{"compound": "dissociation of adsorbed CH3N(CH2)CH2 into CH3N(CH)CH2* and H* on Al-terminated NiAl(100)", "method": "rev-vdW-DF2", "d_TS(C-H), breaking bond [angstrom]": 1.57, "rigid-slab imaginary frequency at the first-order saddle point, given as a positive number [cm-1]": 612, "net Bader charge of the adsorbate at the transition state [e]": -1.52, "ZPE correction to E_a,fwd [eV]": -0.17}
{"compound": "cubic zinc-blende GaN with 37.5% of the cations substituted by Zn and 12.5% by Mo", "system": "relaxed lattice parameters and positions (zero stress), one Ga24Zn18Mo6N48 SQS, no configurational averaging", "method": "DFT-r2SCAN", "remark": "not checked against measurements; a structure wasn't relaxed in its final electronic state; a structure has almost no gap, so the k-mesh may be too coarse; sensitive to the k-mesh or electronic state", "energy above the wurtzite phase [meV per formula unit]": -42.7}
{"compound": "interstitial H near the interface of amorphous Al2O3 on amorphous Si3N4", "system": "2.3 Å into the amorphous Si3N4 from interface 2, bonded to 1 N at charge +1, bonded to 1 Si at charge -1, Fermi level at the VBM of amorphous Si3N4, against H2 molecules", "method": "HISS", "remark": "one site in one model; not checked against measurements", "defect formation energy in charge state +1 [eV]": -2.68, "defect formation energy in charge state -1 [eV]": 3.01}
{"compound": "clean (111) surface of aluminum", "system": "C atom (in C3NiO3; bonded to O and Ni; one of 3 alike) of the adsorbed product of the step Ni(CO)4 → Ni(CO)3* + CO*, at a coverage of 0.91/nm²", "method": "r2SCAN+rVV10", "remark": "the product may have lower forms", "C–O bond length [angstrom]": 1.15, "C–Ni bond length [angstrom]": 1.78, "height z (z = 0 at the top heavy atom of the adsorbate-free surface) [angstrom]": 2.8}
{"compound": "InN (10-10) surface, otherwise clean", "system": "reaction H* + H* → H2(g) (recombinative desorption) at two bonded surface atoms (In-H and N-H), in-plane supercell area 1.61 nm²", "method": "HSE06-D3(BJ)//r2SCAN+rVV10", "remark": "r2SCAN+rVV10 missed its lab check on barriers", "activation energy [eV]": 2.53, "E_a,rev (from adsorbed products) [eV]": 0.59}
{"compound": "monoclinic ZrO2", "space_group": "P21/c", "system": "Mg on Zr's site, net spin 1 μB at charge +1 and 0 μB at charge 0", "method": "DD-r2SCAN", "remark": "the same atoms are lower as another defect; the host also self-traps holes; from an extrapolated curve; such barriers missed their lab check, and real ones can be far lower", "classical h⁺ capture barrier (CCD curve crossing, q_initial = 0) [eV]": 0.00, "hole capture barrier from Marcus theory (initial charge state 0) [eV]": 0.01}
{"compound": "HfO2", "space_group": "Pca21", "system": "Ti on Hf's site next to interstitial H, charge -2, C1 symmetry, local vibrational mode: the highest of 3", "method": "DFT-r2SCAN", "fraction of the mode's kinetic energy localized on the defect's H atom": 0.98}
{"compound": "(111) face of bare iridium", "system": "ordered monolayer of the amine C10H6F17N (R-NH2 → RNH2*, R = 1H,1H,2H,2H-perfluorodecyl), coverage 2.62 molecules nm⁻², 1 per surface cell", "method": "rev-vdW-DF2", "number of gauche defects in the chains [per cell]": 0, "mean molecule–substrate bond count [per molecule]": 1, "adsorbate–surface N–Ir bond length [angstrom]": 2.18}
{"compound": "Si (silicon)", "system": "Au–Li complex (Au_{Si}–Li_{i}), charge 0, spin 1, about C3v symmetry, nucleus: Si with 4 Si at 2.35 to 2.36 Å, 3.84 Å from the atom with the most spin, mean of 6 alike", "method": "DD-PBE0 on HSE06 geometries", "remark": "the ground state is unsure", "∫(ρ↑ − ρ↓) dV over the atom's Voronoi cell [electrons]": 0.037}
{"compound": "pristine TiN(100)", "system": "ordered monolayer of the phosphonic acid C18H39O3P (R-PO(OH)2 → RPO3H* + ½ H2, R = octadecyl), coverage 3.2 molecules nm⁻², 2 per surface cell", "method": "rev-vdW-DF2", "remark": "not checked against measurements", "per-molecule reaction energy ΔE_r (from the uncoated surface and gaseous reactant, ΔE_r < 0 favorable) [eV]": -4.44, "reaction energy per unit area relative to the uncoated surface and gas-phase molecules (negative = favorable) [eV/nm²]": -14.2, "work function of the surface without the monolayer [eV]": 3.19}
{"compound": "amorphous Ga-Zn oxide (Ga:Zn = 1:2)", "system": "O atom (bonded to 1 Ga and 3 Zn; 2.54 Å from the defect) at an O vacancy (charge +2; the missing O was bonded to 1 Ga and 2 Zn; nearest metals Zn at 2.3 Å, Zn at 2.6 Å, Ga at 2.9 Å, Zn at 3.1 Å and Zn at 3.1 Å)", "method": "DFT-r2SCAN", "remark": "such values missed their lab check; a learned potential made the glass", "electric quadrupole coupling constant C_Q of the O-17 nucleus [MHz]": -3.18, "asymmetry η_Q of the quadrupole coupling tensor": 0.35}
{"compound": "electron-impact dissociative ionization of gaseous GaCl2(hfac) to neutral GaCl2 and a rearranged hfac⁺ cation, with 2 electrons leaving", "system": "hfac: hexafluoroacetylacetonato", "method": "B2GP-PLYP-D3(BJ)//ωB97X-D3(BJ)", "remark": "not checked against measurements", "thermodynamic threshold (T = 0 K) [eV]": 14.62}
{"compound": "rhombohedral yttrium oxyfluoride", "system": "Br-on-O substitution (Br_{O})", "method": "DFT-HSE06", "remark": "the carriers may be the host's own; a charge may not be stable; a further charge may be stable; this method missed its lab check", "lowest value of q among the stable charge states [e]": -1}
{"compound": "S diffusion along the Σ9 (221)[1-10] STGB in fcc Rh", "method": "DFT-PBEsol", "remark": "the same calculation in r2SCAN missed its lab check", "ΔE_sub of S relative to the most stable S state there [eV]": 0.39, "E(S_Rh + V_Rh pair) − E(most stable S state there) [eV]": 1.28, "relative energy of the S interstitial or interstitialcy, referenced to the most stable S state there [eV]": 0.00}
{"compound": "AlN (aluminum nitride)", "system": "P-on-N substitution (P_{N}), net magnetization 0 μB (q = +4), 1 μB (q = +3)", "method": "HISS", "remark": "it has rearranged away from the named sites; the same atoms are lower as another defect; an unsure charge correction", "generalised configuration coordinate offset ΔQ between the +4 and +3 charge states [amu^½ Å]": 5.15, "ΔR_max between charge states +4 and +3 [angstrom]": 0.73}
{"compound": "MgSiO3 (amorphous)", "system": "reaction Mg-O + NH3 → Mg-NH2 + H-O of one molecule with one Mg-O bond, at one 1.88 Å bond picked for a low product, with the attacked Mg bonded to 4 O, and the leaving O to 1 Si and 2 Mg at angles of 118° and 119° to the bond, at the transition state", "method": "r2SCAN+rVV10", "remark": "a learned potential made the glass; other bonds change too; the attacked bond doesn't fully break", "imaginary vibrational frequency with the remaining glass atoms frozen [cm-1]": 547, "separation between the Mg under attack and the departing O [angstrom]": 2.27, "distance of the molecule's nitrogen atom from the attacked magnesium atom [angstrom]": 2.23, "distance of the transferred hydrogen atom from the molecule's nitrogen atom [angstrom]": 1.38, "O···H distance (leaving atom to transferred atom) [angstrom]": 1.17}